Computed values

Sr2RuAgZn6 (space group C2/m, #12)
functional: PBEsol
remark: without LO-TO splitting
highest zone-center phonon: 309 cm-1

MgZnSnO4 (space group Cm, #8)
functional: MACE-MPA-0+D3(BJ) (machine-learned potential)
remark: without LO-TO splitting
highest zone-center phonon: 674 cm-1

Ga2TeSe (space group P63mc), +1.6% biaxial strain in the (0001) plane, other dimensions held
functional: PET-OMat-S+D3(BJ) (machine-learned potential)
remark: without LO-TO splitting
highest zone-center phonon: 280 cm-1

CaZnC2O6 (space group R-3, #148)
functional: PBEsol
remark: without LO-TO splitting
highest zone-center phonon: 1410 cm-1

Pd4GeSi (space group P4/mmm)
functional: PET-OMat-S (machine-learned potential)
remark: without LO-TO splitting
highest zone-center phonon: 338 cm-1

La3Ni2N3P2 (space group I4/mmm, #139)
functional: PBEsol
remark: without LO-TO splitting
highest zone-center phonon: 794 cm-1

Mg4Bi3SbO14 (space group C2/m)
functional: SevenNet-l3i5 (machine-learned potential)
remark: without LO-TO splitting
highest zone-center phonon: 740 cm-1

Pb2WTiO6 (space group C2/m, #12)
functional: HSE06
remark: without LO-TO splitting
highest zone-center phonon: 732 cm-1